* phosphorus-doped oxide (PSG) with 1 P per 8 Si (Si₃₂P₄O₇₄ cell), one HF molecule: transition-state theory on r²SCAN+rVV10 (remark: not checked against measurements; the glass is a bond-switching model; may hold only below about 10^-1 Pa; uncertain by an order of magnitude or more; a real film may be far more permeable; in some cells a lower path may be missing) log10 of the permeability in mol/(m s Pa) (dilute gas, 25 °C, median over 5 cells) -13.8
* porous organosilicate glass (SiCOH) with two methyl groups to three Si (modelled as Si27C18O45H54), one HCl molecule: transition-state theory on r²SCAN on r²SCAN+rVV10 geometries (remark: not checked against measurements; the glass is a bond-switching model; uncertain by an order of magnitude or more; a real film may be far more permeable; in some cells a lower path may be missing, or the top is approximate, as no saddle converged, or the gas only turns or shifts at the saddle) log10 of the permeability in mol/(m s Pa) (dilute gas, 200 °C, median over 5 cells) -13.0, log10 of the permeability in mol/(m s Pa) (dilute gas, 400 °C, median over 5 cells) -13.0
* Si₃₀C₁₀O₅₅H₃₀ model of organosilicate glass (SiCOH) with a methyl-to-silicon ratio of 1:3, one HCl molecule: transition-state theory on rev-vdW-DF2 on r²SCAN+rVV10 geometries (remark: not checked against measurements; the glass is a bond-switching model; uncertain by an order of magnitude or more; a real film may be far more permeable; in some cells one of the path's saddles is unconfirmed, so the barrier may be too low, or the top is approximate, as no saddle converged, or what the saddle joins is unconfirmed, or a lower path may be missing) log10 of the permeability in mol/(m s Pa) (dilute gas, 200 °C, median over 5 cells) -20.0, log10 of the permeability in mol/(m s Pa) (dilute gas, 400 °C, median over 5 cells) -18.5
* amorphous SiO₂ (densified), one triplet O2 molecule: transition-state theory on r²SCAN on r²SCAN+rVV10 geometries (remark: not checked against measurements; the glass is a bond-switching model; the search can miss sites where the gas takes an electron or reacts; uncertain by an order of magnitude or more; a real film may be far more permeable; in some cells a lower path may be missing) log10 of the permeability in mol/(m s Pa) (dilute gas, 25 °C, median over 5 cells) -47.1, log10 of the permeability in mol/(m s Pa) (dilute gas, 200 °C, median over 5 cells) -35.5, log10 of the permeability in mol/(m s Pa) (dilute gas, 400 °C, median over 5 cells) -29.6, log10 of the permeability in mol/(m s Pa) (dilute gas, 900 °C, median over 5 cells) -23.5
* hydrogenated amorphous carbon (a-C:H) with 36% H (modelled as C96H54), one Xe atom: transition-state theory on r²SCAN on r²SCAN+rVV10 geometries (remark: not checked against measurements; the glass is a bond-switching model; uncertain by an order of magnitude or more; a real film may be far more permeable; in some cells the gas is partly an ion, which semilocal DFT favours) log10 of the permeability in mol/(m s Pa) (dilute gas, 25 °C, median over 5 cells) -93.7, log10 of the permeability in mol/(m s Pa) (dilute gas, 200 °C, median over 5 cells) -64.4, log10 of the permeability in mol/(m s Pa) (dilute gas, 400 °C, median over 5 cells) -49.5
* amorphous SiO₂ with one OH group per six Si atoms (Si₃₆O₇₅H₆ model), one CO molecule, at one cell's bottleneck, in a ring of 7 Si and 7 O atoms, centred 2.08 Å from the nearest atom of the undisturbed glass, closest contact O to O 2.45 Å: transition-state theory on r²SCAN+rVV10 (remark: not checked against measurements; the glass is a bond-switching model; uncertain by an order of magnitude or more; a real film may be far more permeable) log10 of the permeability in mol/(m s Pa) (that cell's, dilute gas, 25 °C) -32.9, log10 of the permeability in mol/(m s Pa) (that cell's, dilute gas, 200 °C) -26.4, log10 of the permeability in mol/(m s Pa) (that cell's, dilute gas, 400 °C) -23.1
* amorphous SiOCN with 11 at.% H (Si₄₀O₄₀N₁₈C₁₀H₁₄ model), one H2O molecule, at one cell's bottleneck, in a ring of 9 Si, 2 C, 2 N and 5 O atoms, centred 2.24 Å from the nearest atom of the undisturbed glass, closest contact O to H 2.26 Å: transition-state theory on r²SCAN+rVV10 (remark: not checked against measurements; the glass is a bond-switching model; for the intact gas, which may also react with the glass; uncertain by an order of magnitude or more; a real film may be far more permeable) log10 of the permeability in mol/(m s Pa) (that cell's, dilute gas, 200 °C) -16.2, log10 of the permeability in mol/(m s Pa) (that cell's, dilute gas, 400 °C) -15.8
* OSG (SiCOH) with a Si-CH₂-Si to Si-O-Si ratio of 1:3 (Si₃₂C₁₆O₄₈H₃₂ cell), one HF molecule, at one cell's bottleneck, in a ring of 7 Si, 1 C and 6 O atoms, centred 2 Å from the nearest atom of the undisturbed glass, closest contact H to O 1.45 Å: transition-state theory on r²SCAN+rVV10 (remark: not checked against measurements; the glass is a bond-switching model; may hold only below about 10^2 Pa; uncertain by an order of magnitude or more; a real film may be far more permeable) log10 of the permeability in mol/(m s Pa) (that cell's, dilute gas, 25 °C) -19.5
* Si₄O₅N₂ (amorphous), one HF molecule, at one cell's bottleneck, in a ring of 8 Si, 1 N and 7 O atoms, centred 2.34 Å from the nearest atom of the undisturbed glass, closest contact H to O 1.80 Å: transition-state theory on r²SCAN+rVV10 (remark: not checked against measurements; a learned potential made the glass; may hold only below about 10^3 Pa; for the intact gas, which may also react with the glass; one of the path's saddles is unconfirmed, so the barrier may be too low; the top is approximate, as no saddle converged; uncertain by an order of magnitude or more; a real film may be far more permeable) log10 of the permeability in mol/(m s Pa) (that cell's, dilute gas, 25 °C) -15.0
* amorphous SiCN:H with a hydrogen content of 39 at.% (simulation cell Si₃₆N₂₂C₂₈H₅₄), one Xe atom: transition-state theory on PBE0-D3(BJ) on r²SCAN+rVV10 geometries (remark: not checked against measurements; the glass is a bond-switching model; uncertain by an order of magnitude or more; a real film may be far more permeable) log10 of the permeability in mol/(m s Pa) (dilute gas, 25 °C, median over 5 cells) -35.9, log10 of the permeability in mol/(m s Pa) (dilute gas, 200 °C, median over 5 cells) -28.0, log10 of the permeability in mol/(m s Pa) (dilute gas, 400 °C, median over 5 cells) -23.9
* hydrogen-free silicon oxycarbide glass with 9 atomic percent carbon (simulated as Si₄₂C₁₀O₆₄), one Kr atom: transition-state theory on r²SCAN on r²SCAN+rVV10 geometries (remark: not checked against measurements; the glass is a bond-switching model; may hold only below about 10^4 Pa; uncertain by an order of magnitude or more; a real film may be far more permeable) log10 of the permeability in mol/(m s Pa) (dilute gas, 25 °C, median over 5 cells) -42.2
* organosilica glass (SiCOH) with equimolar CH3 and Si (model composition Si₂₂C₂₂O₃₃H₆₆), one HCl molecule: transition-state theory on PBE0-D3(BJ) on r²SCAN+rVV10 geometries (remark: not checked against measurements; the glass is a bond-switching model; uncertain by an order of magnitude or more; a real film may be far more permeable; in some cells a lower path may be missing, or the top is approximate, as no saddle converged, or one of the path's saddles is unconfirmed, so the barrier may be too low) log10 of the permeability in mol/(m s Pa) (dilute gas, 200 °C, median over 5 cells) -15.8, log10 of the permeability in mol/(m s Pa) (dilute gas, 400 °C, median over 5 cells) -15.6